First-principles data

* Cu(HSO4)2 in P21/c: DFT (r2SCAN) electron effective mass 28.00 mₑ
* RbTaBr₆ in F4̄3m, #216: r2SCAN+rVV10 electron effective mass 1.40 mₑ
* C₉H₈AgN₅O₃S₂ in P2₁, #4: r2SCAN+rVV10 electron effective mass 17.00 mₑ
* YMoO4 in C2/c: r2SCAN+U electron effective mass 1.30 mₑ
* BaNi₂S₃ in P4₁2₁2, #92: DFT (r2SCAN) electron effective mass 1.30 mₑ
* Hg2SIBr in C2/m: r2SCAN+rVV10 electron effective mass 0.26 mₑ
* CrSn(BO₃)₂ in P1̄, #2: r2SCAN+U electron effective mass 0.72 mₑ
* Na₂SrPuSe₄ in P2/m, #10: r2SCAN+rVV10 electron effective mass 3.70 mₑ
* KAgScCl6 in C2: r2SCAN+rVV10 electron effective mass 15.00 mₑ
* KNa₄SbO₅ in C2/m, #12: DFT (r2SCAN) electron effective mass 0.41 mₑ
* LaFeO₃ (lanthanum ferrite) in Imma, #74: r2SCAN+U electron effective mass 11.00 mₑ
* Tl₃Fe₂S₄ in Pnma, #62: DFT (r2SCAN) electron effective mass 2.60 mₑ